| Compound | Symmetry | Theory | Result |
|---|---|---|---|
| AsKTe3 | #1 | r²SCAN | formation enthalpy -0.40 eV atom⁻¹ |
| AgLi2NaS2 | #72 | PBE | computed smallest direct gap 2.73 eV |